RbKCa2Sb2 (P4mm)
functional: r2SCAN+rVV10
F_vib(50 K): 19 meV per atom
F_vib(100 K): 11 meV per atom
F_vib(200 K): -19 meV per atom
F_vib(298 K): -60 meV per atom
F_vib(600 K): -231 meV per atom
F_vib(1000 K): -518 meV per atom

CuAsTe3 (Cmc21)
functional: r2SCAN+rVV10
F_vib(50 K): 19 meV per atom
F_vib(100 K): 11 meV per atom
F_vib(200 K): -18 meV per atom
F_vib(298 K): -59 meV per atom
F_vib(600 K): -230 meV per atom
F_vib(1000 K): -516 meV per atom

Mg2Sn3O8 (C2/m)
functional: r²SCAN
F_vib(50 K): 70 meV per atom
F_vib(100 K): 69 meV per atom
F_vib(200 K): 61 meV per atom
F_vib(298 K): 47 meV per atom
F_vib(600 K): -32 meV per atom
F_vib(1000 K): -192 meV per atom

magnesium pyrovanadate (Mg₂V₂O₇) (C2/m, #12)
functional: r²SCAN
F_vib(50 K): 75 meV per atom
F_vib(100 K): 74 meV per atom
F_vib(200 K): 65 meV per atom
F_vib(298 K): 50 meV per atom
F_vib(600 K): -31 meV per atom
F_vib(1000 K): -193 meV per atom

Mg₆O₈Ti (Fm3̄m, #225)
functional: r²SCAN
F_vib(50 K): 74 meV per atom
F_vib(100 K): 73 meV per atom
F_vib(200 K): 69 meV per atom
F_vib(298 K): 57 meV per atom
F_vib(600 K): -12 meV per atom
F_vib(1000 K): -159 meV per atom

Ba₃CoO₉Ru₂ (Cmcm, #63)
functional: r2SCAN+U
F_vib(50 K): 56 meV per atom
F_vib(100 K): 53 meV per atom
F_vib(200 K): 41 meV per atom
F_vib(298 K): 21 meV per atom
F_vib(600 K): -80 meV per atom
F_vib(1000 K): -271 meV per atom

ZnCrIrO6 (P42nm)
functional: r²SCAN
F_vib(50 K): 70 meV per atom
F_vib(100 K): 69 meV per atom
F_vib(200 K): 61 meV per atom
F_vib(298 K): 47 meV per atom
F_vib(600 K): -32 meV per atom
F_vib(1000 K): -192 meV per atom

BaCuO₃Sr (C2/m, #12)
functional: r²SCAN
F_vib(50 K): 45 meV per atom
F_vib(100 K): 43 meV per atom
F_vib(200 K): 30 meV per atom
F_vib(298 K): 7 meV per atom
F_vib(600 K): -103 meV per atom
F_vib(1000 K): -307 meV per atom

Ca₂MgPd₂ (Immm, #71)
functional: r²SCAN
F_vib(50 K): 26 meV per atom
F_vib(100 K): 21 meV per atom
F_vib(200 K): -1 meV per atom
F_vib(298 K): -34 meV per atom
F_vib(600 K): -180 meV per atom
F_vib(1000 K): -433 meV per atom

Ca₂F₈Mo (C2/m, #12)
functional: r2SCAN+U
F_vib(50 K): 53 meV per atom
F_vib(100 K): 51 meV per atom
F_vib(200 K): 41 meV per atom
F_vib(298 K): 21 meV per atom
F_vib(600 K): -76 meV per atom
F_vib(1000 K): -263 meV per atom

K₄Se₂SnTe₂ (Pnma, #62)
functional: r2SCAN+rVV10
F_vib(50 K): 18 meV per atom
F_vib(100 K): 9 meV per atom
F_vib(200 K): -21 meV per atom
F_vib(298 K): -64 meV per atom
F_vib(600 K): -238 meV per atom
F_vib(1000 K): -530 meV per atom

HgIn (R3̄m, #166)
functional: r²SCAN
F_vib(50 K): 7 meV per atom
F_vib(100 K): -7 meV per atom
F_vib(200 K): -52 meV per atom
F_vib(298 K): -109 meV per atom
F_vib(600 K): -329 meV per atom
F_vib(1000 K): -680 meV per atom

rubidium dysprosium double sulfate (RbDy(SO₄)₂) (Pnna, #52)
functional: r²SCAN
F_vib(50 K): 88 meV per atom
F_vib(100 K): 86 meV per atom
F_vib(200 K): 76 meV per atom
F_vib(298 K): 58 meV per atom
F_vib(600 K): -26 meV per atom
F_vib(1000 K): -189 meV per atom

CuOSbSe₂Sr (P2₁/m, #11)
functional: r²SCAN
F_vib(50 K): 29 meV per atom
F_vib(100 K): 24 meV per atom
F_vib(200 K): 1 meV per atom
F_vib(298 K): -33 meV per atom
F_vib(600 K): -180 meV per atom
F_vib(1000 K): -433 meV per atom

BiMg₃Sb (P2₁/m, #11)
functional: r2SCAN+rVV10
F_vib(50 K): 28 meV per atom
F_vib(100 K): 22 meV per atom
F_vib(200 K): -1 meV per atom
F_vib(298 K): -35 meV per atom
F_vib(600 K): -182 meV per atom
F_vib(1000 K): -437 meV per atom

CaTeO4 (Pbcn)
functional: r²SCAN
F_vib(50 K): 71 meV per atom
F_vib(100 K): 69 meV per atom
F_vib(200 K): 61 meV per atom
F_vib(298 K): 45 meV per atom
F_vib(600 K): -38 meV per atom
F_vib(1000 K): -202 meV per atom

MoW₃ (P4/mmm, #123)
functional: r²SCAN
F_vib(50 K): 32 meV per atom
F_vib(100 K): 29 meV per atom
F_vib(200 K): 13 meV per atom
F_vib(298 K): -15 meV per atom
F_vib(600 K): -142 meV per atom
F_vib(1000 K): -369 meV per atom

Zn2MnO4 (P4322)
functional: r2SCAN+U
F_vib(50 K): 68 meV per atom
F_vib(100 K): 67 meV per atom
F_vib(200 K): 59 meV per atom
F_vib(298 K): 44 meV per atom
F_vib(600 K): -38 meV per atom
F_vib(1000 K): -201 meV per atom

BaIn₂Ir (Cmcm, #63)
functional: r²SCAN
F_vib(50 K): 17 meV per atom
F_vib(100 K): 9 meV per atom
F_vib(200 K): -21 meV per atom
F_vib(298 K): -64 meV per atom
F_vib(600 K): -238 meV per atom
F_vib(1000 K): -529 meV per atom

Cs2SO4 (Pnma)
functional: r²SCAN
F_vib(50 K): 70 meV per atom
F_vib(100 K): 64 meV per atom
F_vib(200 K): 45 meV per atom
F_vib(298 K): 17 meV per atom
F_vib(600 K): -101 meV per atom
F_vib(1000 K): -312 meV per atom

FeO₇RuY₂ (Imma, #74)
functional: r2SCAN+U
F_vib(50 K): 64 meV per atom
F_vib(100 K): 63 meV per atom
F_vib(200 K): 54 meV per atom
F_vib(298 K): 38 meV per atom
F_vib(600 K): -49 meV per atom
F_vib(1000 K): -219 meV per atom

F₂O₆P₂Pt (P3̄, #147)
functional: r2SCAN+rVV10
F_vib(50 K): 93 meV per atom
F_vib(100 K): 92 meV per atom
F_vib(200 K): 84 meV per atom
F_vib(298 K): 71 meV per atom
F_vib(600 K): -2 meV per atom
F_vib(1000 K): -149 meV per atom

GaNOSn (Pca2₁, #29)
functional: r2SCAN+rVV10
F_vib(50 K): 63 meV per atom
F_vib(100 K): 61 meV per atom
F_vib(200 K): 50 meV per atom
F_vib(298 K): 31 meV per atom
F_vib(600 K): -63 meV per atom
F_vib(1000 K): -243 meV per atom

Ba₃IrO₆Sc (R3̄c, #167)
functional: r²SCAN
F_vib(50 K): 52 meV per atom
F_vib(100 K): 50 meV per atom
F_vib(200 K): 37 meV per atom
F_vib(298 K): 16 meV per atom
F_vib(600 K): -87 meV per atom
F_vib(1000 K): -282 meV per atom